Computed values

1. PbSe (P63/mmc): rev-vdW-DF2 crystal density 7.997 g/cm^3, mean distance to the closest neighbouring atom 3.103 Å, a 4.254 Å, c 7.582 Å, shortest Pb–X distance (X any atom) 3.103 Å [experiment: PbSe (Fm-3m): density = 8.3 g/cm³]
2. potassium zinc zirconium sulfide K2ZnZrS4 (F-43m): DFT-PBE crystal density 1.957 g/cm^3, mean distance to the closest neighbouring atom 2.831 Å, a 10.72 Å, avg. NN distance at the S site (2 neighbors) 2.321 Å
3. magnesium cobalt oxide MgCoO2 (Pmn21): DFT-PBEsol crystal density 4.136 g/cm^3, mean distance to the closest neighbouring atom 1.953 Å, a 3.242 Å, unit cell dimension b 5.587 Å, c 5.110 Å, avg. NN distance at the Co site (4 neighbors) 1.955 Å
4. cubic GeSe: DFT-PBEsol crystal density 5.851 g/cm^3, mean distance to the closest neighbouring atom 2.781 Å, a 5.562 Å, avg. NN distance at the Ge site (6 neighbors) 2.781 Å [experiment: a = 5.73 Å (high-temperature cubic B1); GeSe (orthorhombic, Pnma): density = 5.6 g/cm³ (298 K)]